Simulation summary

Tl6TeO12 (R-3, #148)
functional: r2SCAN+rVV10
ρ: 10.02 g cm⁻³
energy relative to competing phases: -33 meV per atom
cohesion energy: 3.63 eV/atom